Task: estimate the MS-B86bl result for hexagonal HfTaPd6 (P63/mmc).
Answer: DOS near EF (about ±0.4 eV) 0.320 states/eV per atom